Calculations on valence-band holes in InAlN2 (space group Pmc2_1) with HSE06+SOC yield a thermopower S with 1e+18 carriers/cm³ at 900 K of 732 μV K⁻¹, a thermopower S with 1e+19 carriers/cm³ at 900 K of 534 μV K⁻¹, a thermopower S with 1e+20 carriers/cm³ at 900 K of 340 μV K⁻¹ and a thermopower S with 1e+21 carriers/cm³ at 900 K of 174 μV K⁻¹.

Calculations on holes in Ge7Si25 (space group P1) with HSE06+SOC yield a thermopower S with 1e+18 carriers/cm³ at 900 K of 605 μV K⁻¹, a thermopower S with 1e+19 carriers/cm³ at 900 K of 444 μV K⁻¹, a thermopower S with 1e+20 carriers/cm³ at 900 K of 252 μV K⁻¹ and a thermopower S with 1e+21 carriers/cm³ at 900 K of 85 μV K⁻¹.

Calculations on valence-band holes in La3Ga5ZrO14 (space group P321) with r²SCAN+SOC yield a thermopower S with 1e+18 carriers/cm³ at 900 K of 832 μV K⁻¹, a thermopower S with 1e+19 carriers/cm³ at 900 K of 634 μV K⁻¹, a thermopower S with 1e+20 carriers/cm³ at 900 K of 436 μV K⁻¹ and a thermopower S with 1e+21 carriers/cm³ at 900 K of 237 μV K⁻¹.

Calculations on free carriers (electrons) in Sr2MgBi2 (space group Cmc2_1) with r²SCAN+SOC (remark: The undoped crystal's own electrons and holes change the coefficient by 10 μV/K or more up to 10¹⁸ per cm³ at 600 K and up to 10¹⁹ at 900 K, and the second set's often at heavier doping and lower temperature too. Those values hang on the gap, and on giving electrons and holes the same relaxation time. r2SCAN usually makes a gap too narrow. HSE06 gives these bands a gap of 0.47 eV) yield a thermopower S with 1e+18 carriers/cm³ at 900 K of -221 μV K⁻¹, a thermopower S with 1e+19 carriers/cm³ at 900 K of -326 μV K⁻¹, a thermopower S with 1e+20 carriers/cm³ at 900 K of -161 μV K⁻¹ and a thermopower S with 1e+21 carriers/cm³ at 900 K of -69 μV K⁻¹.

With r²SCAN+SOC, we obtain for free carriers (electrons) in NbS2Br2 (space group P-1) a thermopower S with 1e+18 carriers/cm³ at 900 K of -717 μV K⁻¹, a thermopower S with 1e+19 carriers/cm³ at 900 K of -519 μV K⁻¹, a thermopower S with 1e+20 carriers/cm³ at 900 K of -321 μV K⁻¹ and a thermopower S with 1e+21 carriers/cm³ at 900 K of -130 μV K⁻¹.

Calculations on valence-band holes in Mg2TiIr5B2 (space group P4/mbm) with r²SCAN+SOC (remark: The undoped crystal's own electrons and holes change the coefficient by 10 μV/K or more up to 10²¹ per cm³ at 300 K, up to 10²¹ at 600 K and up to 10²¹ at 900 K, and the second set's often at heavier doping and lower temperature too. Those values hang on the overlap, and on giving electrons and holes the same relaxation time. r2SCAN can close a real gap) yield a thermopower S with 1e+18 carriers/cm³ at 900 K of 16 μV K⁻¹, a thermopower S with 1e+19 carriers/cm³ at 900 K of 16 μV K⁻¹, a thermopower S with 1e+20 carriers/cm³ at 900 K of 16 μV K⁻¹ and a thermopower S with 1e+21 carriers/cm³ at 900 K of 17 μV K⁻¹.

With r²SCAN+SOC, we obtain for free carriers (electrons) in Ti2InC MAX phase (remark: The undoped crystal's own electrons and holes change the coefficient by 10 μV/K or more up to 10²¹ per cm³ at 300 K, up to 10²¹ at 600 K and up to 10²¹ at 900 K, and the second set's often at heavier doping and lower temperature too. Those values, of which some even have their sign reversed, hang on the overlap, and on giving electrons and holes the same relaxation time. r2SCAN can close a real gap. HSE06 gives these bands no gap) a thermopower S with 1e+18 carriers/cm³ at 900 K of 19 μV K⁻¹, a thermopower S with 1e+19 carriers/cm³ at 900 K of 19 μV K⁻¹, a thermopower S with 1e+20 carriers/cm³ at 900 K of 19 μV K⁻¹ and a thermopower S with 1e+21 carriers/cm³ at 900 K of 18 μV K⁻¹.

With r²SCAN+SOC, we obtain for free carriers (electrons) in luzonite (Cu3AsS4) (remark: The undoped crystal's own electrons and holes change the coefficient by 10 μV/K or more up to 10¹⁹ per cm³ at 300 K, up to 10²⁰ at 600 K and up to 10²⁰ at 900 K, and the second set's often at heavier doping and lower temperature too. Those values, of which some even have their sign reversed, hang on the overlap, and on giving electrons and holes the same relaxation time. r2SCAN can close a real gap. HSE06 gives these bands a gap of 0.72 eV) a thermopower S with 1e+18 carriers/cm³ at 900 K of 47 μV K⁻¹, a thermopower S with 1e+19 carriers/cm³ at 900 K of 42 μV K⁻¹, a thermopower S with 1e+20 carriers/cm³ at 900 K of 0 μV K⁻¹ and a thermopower S with 1e+21 carriers/cm³ at 900 K of -88 μV K⁻¹.

With HSE06+SOC, we obtain for holes in Ge5Te4Se (space group I4/mmm) a thermopower S with 1e+18 carriers/cm³ at 900 K of 132 μV K⁻¹, a thermopower S with 1e+19 carriers/cm³ at 900 K of 199 μV K⁻¹, a thermopower S with 1e+20 carriers/cm³ at 900 K of 218 μV K⁻¹ and a thermopower S with 1e+21 carriers/cm³ at 900 K of 89 μV K⁻¹.

Calculations on holes in Sr2La2O5 (space group Cmce) with r²SCAN+SOC yield a thermopower S with 1e+18 carriers/cm³ at 900 K of 791 μV K⁻¹, a thermopower S with 1e+19 carriers/cm³ at 900 K of 593 μV K⁻¹, a thermopower S with 1e+20 carriers/cm³ at 900 K of 395 μV K⁻¹ and a thermopower S with 1e+21 carriers/cm³ at 900 K of 202 μV K⁻¹.

With HSE06+SOC, we obtain for free carriers (electrons) in Hg4Te2SeS (space group I-42m) a thermopower S with 1e+18 carriers/cm³ at 900 K of -56 μV K⁻¹ and a thermopower S with 1e+19 carriers/cm³ at 900 K of -85 μV K⁻¹.

Calculations on valence-band holes in TbIr3B2 (space group P6/mmm) with r²SCAN+SOC (remark: The undoped crystal's own electrons and holes change the coefficient by 10 μV/K or more up to 10²¹ per cm³ at 300 K, up to 10²¹ at 600 K and up to 10²¹ at 900 K, and the second set's often at heavier doping and lower temperature too. Those values, of which some even have their sign reversed, hang on the overlap, and on giving electrons and holes the same relaxation time. r2SCAN can close a real gap. In the DFT code and without spin-orbit coupling, HSE06 gives these bands no gap) yield a thermopower S with 1e+18 carriers/cm³ at 900 K of -28 μV K⁻¹, a thermopower S with 1e+19 carriers/cm³ at 900 K of -28 μV K⁻¹, a thermopower S with 1e+20 carriers/cm³ at 900 K of -28 μV K⁻¹ and a thermopower S with 1e+21 carriers/cm³ at 900 K of -29 μV K⁻¹.

With r²SCAN+SOC, we obtain for free carriers (electrons) in Ba2CaB6O12 (space group R-3) a thermopower S with 1e+18 carriers/cm³ at 900 K of -566 μV K⁻¹, a thermopower S with 1e+19 carriers/cm³ at 900 K of -369 μV K⁻¹, a thermopower S with 1e+20 carriers/cm³ at 900 K of -182 μV K⁻¹ and a thermopower S with 1e+21 carriers/cm³ at 900 K of -46 μV K⁻¹.

With HSE06+SOC, we obtain for valence-band holes in Sn2SeS (space group Pmn2_1) a thermopower S with 1e+18 carriers/cm³ at 900 K of 577 μV K⁻¹, a thermopower S with 1e+19 carriers/cm³ at 900 K of 416 μV K⁻¹, a thermopower S with 1e+20 carriers/cm³ at 900 K of 223 μV K⁻¹ and a thermopower S with 1e+21 carriers/cm³ at 900 K of 80 μV K⁻¹.

With r²SCAN+SOC, we obtain for valence-band holes in β-molybdenum digermanide (remark: The undoped crystal's own electrons and holes change the coefficient by 10 μV/K or more up to 10²⁰ per cm³ at 300 K, up to 10²¹ at 600 K and up to 10²¹ at 900 K, and the second set's often at heavier doping and lower temperature too. Those values, of which some even have their sign reversed, hang on the overlap, and on giving electrons and holes the same relaxation time. HSE06 gives these bands no gap) a thermopower S with 1e+18 carriers/cm³ at 900 K of -32 μV K⁻¹, a thermopower S with 1e+19 carriers/cm³ at 900 K of -32 μV K⁻¹, a thermopower S with 1e+20 carriers/cm³ at 900 K of -28 μV K⁻¹ and a thermopower S with 1e+21 carriers/cm³ at 900 K of 11 μV K⁻¹.

Calculations on valence-band holes in BaGe2O5 (barium digermanate) (space group Cmce) with HSE06+SOC yield a thermopower S with 1e+18 carriers/cm³ at 900 K of 784 μV K⁻¹, a thermopower S with 1e+19 carriers/cm³ at 900 K of 586 μV K⁻¹, a thermopower S with 1e+20 carriers/cm³ at 900 K of 388 μV K⁻¹ and a thermopower S with 1e+21 carriers/cm³ at 900 K of 198 μV K⁻¹.

Calculations on valence-band holes in Ba2SrBi2 (space group Cmc2_1) with HSE06+SOC yield a thermopower S with 1e+18 carriers/cm³ at 900 K of 388 μV K⁻¹, a thermopower S with 1e+19 carriers/cm³ at 900 K of 414 μV K⁻¹, a thermopower S with 1e+20 carriers/cm³ at 900 K of 228 μV K⁻¹ and a thermopower S with 1e+21 carriers/cm³ at 900 K of 84 μV K⁻¹.

Calculations on free carriers (electrons) in Ba6AsP3 (space group R3) with HSE06+SOC yield a thermopower S with 1e+18 carriers/cm³ at 900 K of -481 μV K⁻¹, a thermopower S with 1e+19 carriers/cm³ at 900 K of -287 μV K⁻¹ and a thermopower S with 1e+20 carriers/cm³ at 900 K of -121 μV K⁻¹.

Calculations on valence-band holes in AuScSnTe3 (space group P2_1/m) with r²SCAN+SOC (remark: The undoped crystal's own electrons and holes change the coefficient by 10 μV/K or more up to 10¹⁹ per cm³ at 600 K and up to 10²⁰ at 900 K, and the second set's often at heavier doping and lower temperature too. Those values hang on the gap, and on giving electrons and holes the same relaxation time. r2SCAN usually makes a gap too narrow. HSE06 gives these bands a gap of 0.54 eV) yield a thermopower S with 1e+18 carriers/cm³ at 900 K of 55 μV K⁻¹, a thermopower S with 1e+19 carriers/cm³ at 900 K of 94 μV K⁻¹, a thermopower S with 1e+20 carriers/cm³ at 900 K of 202 μV K⁻¹ and a thermopower S with 1e+21 carriers/cm³ at 900 K of 69 μV K⁻¹.

With r²SCAN+SOC, we obtain for valence-band holes in BaGe (barium monogermanide) (space group Cmcm) (remark: The undoped crystal's own electrons and holes change the coefficient by 10 μV/K or more up to 10²⁰ per cm³ at 300 K, up to 10²¹ at 600 K and up to 10²¹ at 900 K, and the second set's often at heavier doping and lower temperature too. Those values, of which some even have their sign reversed, hang on the overlap, and on giving electrons and holes the same relaxation time. r2SCAN can close a real gap. HSE06 gives these bands no gap) a thermopower S with 1e+18 carriers/cm³ at 900 K of -19 μV K⁻¹, a thermopower S with 1e+19 carriers/cm³ at 900 K of -19 μV K⁻¹, a thermopower S with 1e+20 carriers/cm³ at 900 K of -15 μV K⁻¹ and a thermopower S with 1e+21 carriers/cm³ at 900 K of 12 μV K⁻¹.

Calculations on electrons in Ba3In(BO3)3 (space group R-3) with r²SCAN+SOC yield a thermopower S with 1e+18 carriers/cm³ at 900 K of -581 μV K⁻¹, a thermopower S with 1e+19 carriers/cm³ at 900 K of -384 μV K⁻¹, a thermopower S with 1e+20 carriers/cm³ at 900 K of -194 μV K⁻¹ and a thermopower S with 1e+21 carriers/cm³ at 900 K of -33 μV K⁻¹.

Calculations on free carriers (electrons) in As2S3 (arsenious sulfide) (space group C2/m) with r²SCAN+SOC (remark: The undoped crystal's own electrons and holes change the coefficient by 10 μV/K or more up to 10¹⁸ per cm³ at 900 K, and the second set's often at heavier doping and lower temperature too. Those values hang on the gap, and on giving electrons and holes the same relaxation time. r2SCAN usually makes a gap too narrow. HSE06 gives these bands a gap of 1.42 eV) yield a thermopower S with 1e+18 carriers/cm³ at 900 K of -500 μV K⁻¹, a thermopower S with 1e+19 carriers/cm³ at 900 K of -471 μV K⁻¹, a thermopower S with 1e+20 carriers/cm³ at 900 K of -276 μV K⁻¹ and a thermopower S with 1e+21 carriers/cm³ at 900 K of -82 μV K⁻¹.

With r²SCAN+SOC, we obtain for holes in CaTi2O5 (space group Pbam) a thermopower S with 1e+18 carriers/cm³ at 900 K of 850 μV K⁻¹, a thermopower S with 1e+19 carriers/cm³ at 900 K of 652 μV K⁻¹, a thermopower S with 1e+20 carriers/cm³ at 900 K of 454 μV K⁻¹ and a thermopower S with 1e+21 carriers/cm³ at 900 K of 254 μV K⁻¹.

With r²SCAN+SOC, we obtain for holes in Ba2LuNbO6 (space group Fm-3m) a thermopower S with 1e+18 carriers/cm³ at 900 K of 855 μV K⁻¹, a thermopower S with 1e+19 carriers/cm³ at 900 K of 657 μV K⁻¹, a thermopower S with 1e+20 carriers/cm³ at 900 K of 459 μV K⁻¹ and a thermopower S with 1e+21 carriers/cm³ at 900 K of 264 μV K⁻¹.